[r2SCAN] rhombohedral LAO, nitrogen–hafnium complex (N_O–Hf_Al), charge 0, atom: N with 1 Al at 1.86 Å, 1 Hf at 1.98 Å and 4 La at 2.51 to 2.91 Å, part of the defect: ground-state Bader charge of N = -1.85 e
[PBEsol] molybdenum (Mo) [Im-3m, cubic], iodine atoms randomly occupying molybdenum lattice sites, c = 6.0/100 per lattice site: density = 10.5 g/cc, (V − V_perfect)/V_perfect at equal number of lattice sites (uncertainty ≥ 0.5 pp) = 2.1 %
[r2SCAN ΔSCF on r2SCAN+rVV10 geometries] bare monoclinic HfO2(-111), Br atom (bonded to 2 Hf of the surface) of reacted SiBr4 (split into Br3Si (on Hf and O) and Br (on Hf)), coverage 0.76 per nm² (remark: its lab check passed, but had no case like this; other products may be lower): EB(Br 3d5/2) (adsorbate-free surface E_vac = 0, calibrated to one experimental line) = 73.55 eV
[PBEsol on r2SCAN geometries] ScAl [Pm-3m, cubic], substitutional iridium on the aluminum site (Ir_Al) (remark: not checked against measurements): defect formation energy of dissolved Ir, chemical potentials fixed by bulk Ir and bulk Al = -1.07 eV
[harmonic transition-state theory on optB88-vdW//rev-vdW-DF2] reaction Al(dmap)(CH3)* → Al(dmap)* + CH3* on Al-terminated NiAl(100), dmap: 1-dimethylamino-2-propoxide (remark: the same calculation in rev-vdW-DF2 missed its lab check on barriers; no saddle was found on the path): log10 of the rate constant of the forward reaction in s⁻¹ at 200 °C = 9.9, log10 of the rate constant of the forward reaction in s⁻¹ at 300 °C = 10.5, log10 of the rate constant of the forward reaction in s⁻¹ at 400 °C = 10.9, log10 of the reverse rate coefficient in s⁻¹ per surface site at 300 °C, for unit coverages of the reacting species = 6.6
[r2SCAN] Si impurity at the coincidence interface of (111)-oriented Ir and (0001)-oriented Ti, substitution on the most open Ir site at one solute atom per 1.02 nm², 16:13 surface-cell supercell, twisted 13.9°, Ti strained by 2.7% and 2.7% (remark: not checked against measurements; an idealized interface, with no sites tried inside the Ti; the interface's composition is only metastable; a lower structure may exist): dopant or impurity segregation energy, bulk Ir substitutional site as zero (negative if trapped) = 0.29 eV
[r2SCAN molecular dynamics] bare W(110), one impact of a neutral 75 eV Ar atom, incident along the normal, aimed at a point 0.1 Å from the middle of the widest gap between the top atoms, on a line that passes 1.57 Å from W at the top and 1.73 Å from W at the top, slab at 0 K, depths below the host's highest atom, negative above it (remark: one trajectory, not a mean): rise in potential energy 319.7 fs into the simulation = 32.58 eV, rise in potential energy 362.1 fs into the simulation = 33.85 eV, rise in potential energy 698.9 fs into the simulation = 22.15 eV
[RPBE//rev-vdW-DF2] the reaction TiCp2* + H* → Ti(Cp)* + CpH* on Si-terminated C49-TiSi2(021) (axes a < c < b) (remark: this method puts whole depositions too far uphill; the surface itself rearranges): reaction energy with each species adsorbed separately = -0.79 eV